First-principles data

CFBr + H⁺ + 2e⁻ channel in the electron ionization of gas-phase CHFBr by ωB97M-V//ωB97X-D3(BJ) (remark: not checked against measurements) → thermochemical threshold energy at 0 K 16.65 eV